Simulation summary

| compound | case | functional | remark | result |
|---|---|---|---|---|
| β-phase Ga2O3 (C2/m) doped on O sites to F/(F + O) = 1.67 at.% (9.5×10²⁰ F atoms/cm³) | periodic array of neutral dopants, site beside 3 Ga (1 of them tetrahedral), at the undoped r2SCAN lattice, site symmetry m, no spin-orbit coupling | r2SCAN meta-GGA | not checked against measurements; another form is close in energy, and other methods may prefer it | rigid-band Fermi level above the CBM of the pristine host at the same electron density 1.043 eV; Fermi-level density of states N(E_F) for the same number of electrons in rigid host bands 1.7e+21 per eV per cm³ |
| Sn-substituted In2O3 (Ia-3, 6.25% of the In sublattice, dopant concentration 1.9×10²¹ cm⁻³) | periodic array of neutral dopants, site beside 6 O, at the undoped r2SCAN lattice, site symmetry -3, no spin-orbit coupling | LAK on r2SCAN geometries | not checked against measurements; another form is close in energy, and other methods may prefer it | penetration of the Fermi level into the conduction band 1.662 eV |